Calculated properties

With HSE06, we obtain for Ta4VW [Pmmm] (2 + 2 superlattice) a volume of 16.9 Å³ per atom. With r²SCAN, we obtain for rutile NbO2 [P42/mnm, no. 136] a density of 5.872 g/cm³, a mean distance to the nearest neighbour of 2.007 Å, a lattice constant a of 4.936 Å, a lattice constant c of 2.899 Å and a mean distance from Nb to its 6 nearest neighbours of 2.052 Å. As measured, it has a density of 5.9 g/cm³ (rutile type) and a = 4.84 Å (rutile). With rev-vdW-DF2, we obtain for CuMoTi [P4/nmm, no. 129] (remark: doubtful: it includes the strain energy of another functional's geometry) a formation energy of -0.17 eV per atom. With SevenNet-l3i5 (machine-learned potential), we obtain for Ir2CaSrO6 [Amm2, no. 38] (1 + 1 superlattice) an elastic Debye temperature of 393.9 K. With LAK, we obtain for CdAuY [P4/mmm, no. 123] a density of states within about 0.4 eV of the Fermi level of 0.402 states/eV per atom. Calculations on InPt2Mg [P4/mmm, no. 123] with TM yield a density of states within about 0.4 eV of the Fermi level of 0.304 states/eV per atom. With rSCAN, we obtain for Cd2HgMgSe4 [P2221, no. 17] (2 + 2 superlattice) a volume of 28.4 Å³ per atom. With PBEsol, we obtain for Y2La2PTeSe2 [P2/m, no. 10] (2 + 2 superlattice) a volume of 26.2 Å³ per atom. Calculations on Cd4Mg2S4TeSe [Cm, no. 8] with PBEsol yield an electron effective mass of 0.14 electron masses. Calculations on ZnCN2 [R-3m, no. 166] with PET-MAD-S 1.6 (machine-learned potential) yield a shear modulus (Hill average) of 37.21 GPa, a Young's modulus (Hill average) of 101.1 GPa, an elastic constant C11 of 150.6 GPa, an elastic constant C12 of 71.15 GPa, an elastic constant C13 of 84.89 GPa and an elastic constant C33 of 382.2 GPa. With rev-vdW-DF2, we obtain for MnSeS [P-3m1, no. 164] (2 + 2 superlattice) a volume of 18.6 Å³ per atom. Calculations on Mn6CoNi [P-6m2] (1 + 1 superlattice) with MACE-MPA-0 (machine-learned potential) yield an elastic constant C44 of 62.97 GPa, a Poisson's ratio (Hill average) of 0.308, a longitudinal speed of sound in a polycrystal of 5.828 km/s, a transverse speed of sound in a polycrystal of 3.069 km/s and an elastic Debye temperature of 460.8 K. Calculations on HgBeSiGeAs4 [I-4, no. 82] (3 + 3 superlattice) with r²SCAN yield a hole mass (harmonic mean over directions) of 0.148 m_e. With LDA+SOC, we obtain for LaGaSe2 [Pmn21] a hole mass (harmonic mean over directions) of 0.359 m_e. Calculations on Gd2B3C2 [Cmmm, no. 65] with r²SCAN yield a theoretical band gap of 0.00 eV. Calculations on AlPdNi [P4/mbm, no. 127] (1 + 1 superlattice) with LDA (remark: doubtful: it includes the strain energy of another functional's geometry) yield a formation energy of -0.39 eV per atom.